First-principles data

| Formula | Case | Theory | Remark | Result |
|---|---|---|---|---|
| clean W(110) surface | reaction Mo(PhEt)2 → C16H19Mo* + H* (by C-H scission; Mo(PhEt)2 = bis(ethylbenzene)molybdenum) at a full inhibitor layer of butanethiol (bound by BuSH → C4H9* + S* + ½ H2; 2.7 per nm²), simulation cell cross-section 1.48 nm² | r2SCAN+rVV10 | an unconfirmed saddle; the inhibitors move aside, over an unknown barrier | reacting C–H bond distance at the saddle point 1.53 angstrom; reacting H–W bond distance at the saddle point 1.83 angstrom; reacting C–W bond distance at the saddle point 2.45 angstrom |
| bare Ru(0001) | reaction HfCp(OMe)3 → C8H13HfO3* + H* (by C-H scission; HfCp(OMe)3 = (cyclopentadienyl)trimethoxohafnium) at a full inhibitor layer of bis(dimethylamino)dimethylsilane (bound by SiMe2(NMe2)2 → SiC6H17N2* + ½ H2; 1.9 per nm²), less one molecule per cell,, 1.57 nm² cell | r2SCAN+rVV10 | - | reacting C–H bond distance at the saddle point 1.46 angstrom; reacting H–Ru bond distance at the saddle point 1.74 angstrom; reacting C–Ru bond distance at the saddle point 2.17 angstrom |